## MgNi4O8 [R-3m], (10-11) facet, O termination above O and MgNi2, from the bulk band edges
HSE06 results
ionization potential: 7.19 eV

## BaMgNa2O8P2 [P-3], (0001) facet, half a layer of Ba termination above O
r2SCAN results
filled surface states above valence top: 0.16 eV
tensile surface stress averaged over directions: 1.0 N/m

## CdCu2GeTe4 [I-42m], V_Te (q = 0), Te-rich
r²SCAN+rVV10 results
defect formation energy: 2.04 eV

## CRh3Y [Pm-3m], (110) facet, YRhC termination above 2 Rh
r2SCAN results
work function: 3.42 eV

## AlGaN2 [Pmc21], Fe_Ga, in the growth that favours it most
r²SCAN with HSE06 band edges results
formation energy with Fermi level in mid gap: 1.39 eV

## Li7NbO6 [R3], (0001) facet, 3 Li termination above 3 O and Li, from the bulk band edges
r2SCAN results
electron affinity: 0.21 eV

## HZO (HfZrO4) [Pc], La_Zr–Sc_Hf, an ordered alloy
PBE0 results
remark: the host may rearrange around La_Zr–Sc_Hf(+2); the host may rearrange around La_Zr–Sc_Hf(+1)
transition level above valence band (+2/+1): 0.77 eV

## C [Fd-3m], Al on C's site next to Al on C's site
HSE06 results
binding energy (positive if they attract) (Fermi level at the valence band's top): 3.26 eV
binding energy (positive if they attract) (Fermi level at mid-gap): -0.66 eV
binding energy (positive if they attract) (Fermi level at the conduction band's bottom): -3.87 eV
binding energy (positive if they attract) (between neutral defects): 2.88 eV

## 3R-WS2 [R3m], F on S's site, site 3a at 0 0 0.42
r²SCAN+rVV10 with HSE06 band edges results
transition level above valence band (+1/0): 0.79 eV
transition level below conduction band (+1/0): 0.82 eV
transition level above valence band (0/-1): 1.25 eV
transition level below conduction band (0/-1): 0.36 eV

## Li3PrSb2 [P-3m1], (0001) facet, half a layer of Li termination above Li and Sb
r2SCAN results
tensile surface stress averaged over directions: 0.0 N/m

## AgIn0.733Sc0.267O2 [R-3m], chemically disordered alloy
r2SCAN results
energy of formation: -1.56 eV per atom

## BZO (BaZrO3) [I4/mcm], V_O, site 4a at 0 0 0.25, in the growth that favours it most
r²SCAN with HSE06 band edges results
remark: further charges may be stable
formation energy with Fermi level at valence band top (charge +2): -6.59 eV
formation energy with Fermi level at valence band top (charge +1): -3.19 eV
formation energy with Fermi level at valence band top (charge 0): 1.06 eV